Computed values

Task: estimate the r2SCAN+rVV10 result for Hf3Te4 (P63/m).
Answer: bulk elastic modulus 56 GPa